According to DFT-PBEsol, the AlNi₄ZnZr₂ (101̄0) surface (#164) (t_film = 14.1 Å) has a N(E) within ~0.2 eV of EF of 0.650 states/eV per atom.

According to hybrid DFT (HSE06), the PdTi₅ (110) surface (#123) (t_film = 4.1 Å) has a N(E) within ~0.2 eV of EF of 0.654 states/eV per atom.

According to DFT (LDA), a 2D slab of S₆SnTiV (#146) (2-layer) has a N(E) within ~0.2 eV of EF of 0.319 states/eV per atom.

At the HLE17 level, Al₄Cu₂Ti₃ (#12) shows a N(E) within ~0.2 eV of EF of 0.692 states/eV per atom.

At the DFT-PBEsol level, the Fe₃Ni₂Pt₄ (100) surface (#12) (t_film = 7.8 Å) shows a N(E) within ~0.2 eV of EF of 1.080 states/eV per atom and a highest spin magnetic moment among all atomic sites of 3.070 μB.

According to r2SCAN+D3(BJ)-ATM, the Al₆Cu₃Sr₂ (101̄0) surface (#189) (t_film = 6.7 Å) (remark: doubtful) has a N(E) within ~0.2 eV of EF of 0.345 states/eV per atom.

At the PBEsol+SOC level, CdCu₂Nd₂ (#65) shows a N(E) within ~0.2 eV of EF of 2.573 states/eV per atom, a highest spin magnetic moment among all atomic sites of 3.127 μB and a maximum on-site orbital magnetic moment (absolute value) of 2.213 μB.

At the DFT (r2SCAN) level, a (110)-oriented film of Au₂La₈Pt (~10 Å thick, indexed on the ordered crystal's axes, outermost La replaced by Y) shows a N(E) within ~0.2 eV of EF of 1.202 states/eV per atom.

At the rev-vdW-DF2 level, AlP₃ (#166) shows a N(E) within ~0.2 eV of EF of 0.069 states/eV per atom.

According to hybrid DFT (HSE06), a (101̄0)-oriented film of CaPbZn (~12 Å thick, outermost Zn replaced by In) has a N(E) within ~0.2 eV of EF of 0.415 states/eV per atom.

According to DFT (r2SCAN), a (110) film of PtPdTe4 (about 12 Å thick (on the ordered crystal's own axes)) has a N(E) within ~0.2 eV of EF of 0.459 states/eV per atom.

At the hybrid DFT (HSE06) level, the Ni₂RuSi₄W₂ (112̄0) surface (#156) (t_film = 7.8 Å) shows a N(E) within ~0.2 eV of EF of 0.249 states/eV per atom.

According to DFT (LDA), the Ga₂Ni₄SrY₂ (001) surface (#12) (t_film = 7.8 Å) (remark: doubtful) has a N(E) within ~0.2 eV of EF of 0.657 states/eV per atom.

At the DFT (LDA) level, the As₅PSc₆ (010) surface (#12) (t_film = 11.4 Å) shows a N(E) within ~0.2 eV of EF of 0.258 states/eV per atom.

At the DFT (r2SCAN) level, the Ag₄Mg₅Pd (101) surface (#123) (t_film = 12.7 Å) shows a N(E) within ~0.2 eV of EF of 0.319 states/eV per atom.

According to hybrid DFT (HSE06), MoNbW₄ (#35) has a N(E) within ~0.2 eV of EF of 0.355 states/eV per atom.